[DFT (PBEsol)] Hf3N2 (space group R-3c): formation energy = -1.61 eV/atom
[DFT (PBEsol)] KYTe2 (space group R-3m), (10-10) face, film 10.2 angstroms in thickness: surface energy σ = 0.90 J m⁻²
[r2SCAN meta-GGA] YPd6Sb4 (space group P-6m2): density of states within about 0.4 eV of the Fermi energy = 0.423 states/eV per atom
[r2SCAN meta-GGA] Mg4Sc6HfZr (space group I4/mmm): bulk modulus K = 57 GPa
[HSE06 hybrid DFT] TiMnO4 (space group P2_1/c), P at the O position (P_{O}) (next to 1 Mn and 2 Ti), substitution level 1/24 (remark: doubtful: two programs disagree under PBEsol): energy of substitution = -0.02 eV
[SCAN+rVV10] PdSnSe2 (space group R-3m) (remark: doubtful: it includes the strain energy of another functional's geometry): formation energy = -0.28 eV/atom
[rVV10] Ta2NbMoTe8 (space group Imm2): density of states within about 0.4 eV of the Fermi energy = 0.690 states/eV per atom
[HSE06 hybrid DFT] InAlSb2 (space group R3m), Ge at the Al position (Ge_{Al}) (site 2 of 2), substitution level 1/8: energy of substitution = 1.32 eV